Simulation summary

r2SCAN meta-GGA predicts that ZnTe (F-43m) (+2.4% shear strain between [110] and [001]) has a harmonic mean of the directional hole effective masses of 0.245 m₀, a strain energy per atom of 1.729 meV per atom and a σ_shear of 0.806 GPa. Experimentally, unstrained ZnTe (F-43m) has a hole mass of 0.68 m_e.
HSE06 hybrid DFT gives Fr2Ni2Br3Cl3 (R-3m) (on the lattice of Fr2Pd2Br3Cl3) a highest spin moment of any atom of 1.748 μB.
r2SCAN meta-GGA predicts that VPd₆In (#123) (pressurized to 2.5 GPa) has a calculated Eg of 0.00 eV.
DSH predicts that C₅H₄Br₂OS₂ (#15) (pressurized to 4 GPa) has a calculated Eg of 3.84 eV.